DFT results

Calculations on a neutral Ga vacancy (site 2 of 2) in InGa6N7 [R3] (28-atom cell) with DFT (r2SCAN) yield a cell spin magnetic moment of 3.001 μB and a largest single-site spin moment (m_max) of 0.532 μB. With hybrid DFT (HSE06), we obtain for an Ir substitutional on Co (Ir(Co)) (next to 4 Al and 4 Hf) in Al2Co3Hf [P-3m1, trigonal] (1 in 18) a N(E) within ~0.4 eV of EF of 0.321 states/eV per atom, an electron spin polarization in an energy window around EF of 5.94 %, a cell spin magnetic moment of 10.36 μB and a largest single-site spin moment (m_max) of 1.124 μB. With DFT (r2SCAN), we obtain for the AlAg2Ba(11-20) surface [R-3m, rhombohedral] (11.4 Å film) a work function of 3.18 eV. Calculations on Ag substituting for Au in Y7Au2Te2 [Imm2] (1 in 6) with DFT-PBEsol yield a N(E) within ~0.4 eV of EF of 0.977 states/eV per atom. Calculations on Mo5WNb6 [Immm, orthorhombic] with BEEF-vdW yield a N(E) within ~0.4 eV of EF of 0.706 states/eV per atom. With PET-OMat-S (machine-learned potential), we obtain for Pb substituting for Se (site 2 of 2) in GaSe [P-6m2] (1 in 16) (remark: doubtful: it includes the strain energy of another functional's geometry) a substitution energy E_sub of 2.63 eV. With DFT-PBEsol, we obtain for the Bi2In3Sr2(110) surface [C2/m, monoclinic] (9.5 Å film) a work function of 3.26 eV. Calculations on a Zr substitutional on Ta (Zr(Ta)) (site 2 of 2) in V2Ta2SrO11 [Cm, monoclinic] (1 in 4) with hybrid DFT (HSE06) (remark: doubtful: a hybrid seldom loses a moment, so this one has probably kept a false state from its start) yield a calculated largest gap near EF of 3.502 eV, a calculated highest occupied to lowest unoccupied eigenvalue gap of 0.000 eV, a cell spin magnetic moment of 0.000 μB and a largest single-site spin moment (m_max) of 0.230 μB. Calculations on Pd4HfSc3 [R-3m, rhombohedral] with rev-vdW-DF2 yield a N(E) within ~0.4 eV of EF of 0.787 states/eV per atom. Calculations on a Ru substitutional on Pt (Ru(Pt)) (site 1 of 3) in CuPt4La2Si3 [C222, orthorhombic] (1 in 12) with r2SCAN+rVV10 yield a N(E) within ~0.4 eV of EF of 0.465 states/eV per atom. With HLE17, we obtain for the KCO2H(100) surface [Cmcm, orthorhombic] (11.7 Å film) an electron affinity of 3.28 eV. Calculations on the PdSeI2(010) surface [P-1, triclinic] (19.0 Å film) with MGGAC yield an ionization potential (IP) of 6.13 eV. With DFT (r2SCAN), we obtain for a Ru substitutional on Co (Ru(Co)) in Al2Ni2PtCo [P4mm, tetragonal] (1 in 4) an a-axis lattice constant of 2.804 Å, a length of lattice vector c of 9.405 Å and a ΔV_atom/V_atom of 1.169 %. Calculations on an Ag substitutional on Ge (Ag(Ge)) in beta-MoGe2 [I4/mmm, tetragonal] (1 in 18) with hybrid DFT (HSE06) yield a N(E) within ~0.4 eV of EF of 0.307 states/eV per atom. With DFT (r2SCAN), we obtain for Ti substituting for W (site 1 of 4) in Ta2W4CN5 [P3m1] (25% Ti) an a-axis lattice constant of 2.908 Å, a length of lattice vector c of 17.02 Å, an average of the 6 shortest interatomic distances from the doping site of 2.231 Å and a ΔV_atom/V_atom of -0.215 %. Calculations on Sn3In2Ba3 [Cmcm, orthorhombic] with DFT (LDA) (remark: doubtful: it includes the strain energy of another functional's geometry) yield a heat of formation of -0.62 eV atom⁻¹. With MS-PBEl, we obtain for a Sn substitutional on Sb (Sn(Sb)) (site 2 of 2) in Sc5Sb4Bi [Immm, orthorhombic] (25% Sn) a N(E) within ~0.4 eV of EF of 0.323 states/eV per atom. Calculations on a Zn substitutional on In (Zn(In)) (10-fold site) in In9Ir2Ba [P6/mmm, hexagonal] (1 in 18) with DFT (r2SCAN) yield a N(E) within ~0.4 eV of EF of 0.205 states/eV per atom. Calculations on MoFeSr2O6 [I4/m, tetragonal] with hybrid DFT (HSE06) yield a N(E) within ~0.2 eV of EF of 0.153 states/eV per atom, an electron spin polarization in an energy window around EF of -100 % and a largest single-site spin moment (m_max) of 4.029 μB. Calculations on a neutral missing Rh atom (V(Rh)) in Rh2MnZr [P4/mmm, tetragonal] (32-atom cell, from the pure elements) with DFT (r2SCAN) (remark: not the ground state) yield a ΔEf of 2.30 eV. With DFT-PBEsol, we obtain for the InAgAu2Sb(11-20) surface [P3m1, trigonal] (8.6 Å film) (remark: doubtful) a work function of 4.49 eV. Calculations on the Heusler Ni2MgSb(110) surface (4.3 Å film) with MACE-MPA-0 (machine-learned potential) yield an E_surf of 0.69 J/m². Calculations on a sheet of AlPSiS [P3m1] (1 layer) with DFT (LDA) (remark: doubtful) yield an electron affinity of 4.57 eV. Calculations on a P substitutional on O (P(O)) (site 1 of 2) in Rh2O3 [Pbcn, orthorhombic] (1 in 24) with r2SCAN0 (remark: doubtful: the run may have ended in a false, metastable or unconverged electronic or spin state) yield a calculated largest gap near EF of 1.704 eV and a calculated highest occupied to lowest unoccupied eigenvalue gap of 0.000 eV. When undoped Rh2O3 (I, R-3c) is measured, the band gap is 1.4 eV. With HISS, we obtain for the Sn3In3Au3Pd(11-20) surface [P3m1, trigonal] (6.7 Å film) a calculated band gap of 0.00 eV. With HSE12, we obtain for the Au5MgSr(100) surface [I-4m2, tetragonal] (10.7 Å film) a calculated band gap of 0.00 eV. Calculations on Pt2AuLa [Cmcm, orthorhombic] with DFT-PBEsol yield an average volume per atom of 20.4 Å3/atom. Calculations on Cu2BaP2 [P4/nmm, tetragonal] with r2SCAN+D3(BJ) yield a N(E) within ~0.2 eV of EF of 0.382 states/eV per atom. With SOGGA, we obtain for a Sr substitutional on Ba (Sr(Ba)) (site 1 of 2) in TiBaO3 [C2221, orthorhombic] (1 in 6) a calculated largest gap near EF of 1.991 eV and a calculated highest occupied to lowest unoccupied eigenvalue gap of 1.991 eV. Experimentally, TiBaO3 (perovskite) has a band gap of 3.2 eV (approximate, undoped). Calculations on the NiDy2BaO5(100) surface [Immm, orthorhombic] (3.7 Å film) with MACE-MPA-0 (machine-learned potential) yield an E_surf of 1.04 J/m². With DFT (LDA), we obtain for the AgAu3(11-20) surface [P-6m2, hexagonal] (5.7 Å film) a work function of 5.13 eV. Calculations on FeV11 [Immm, orthorhombic] with SevenNet-l3i5 (machine-learned potential) yield a heat of formation of -0.05 eV atom⁻¹.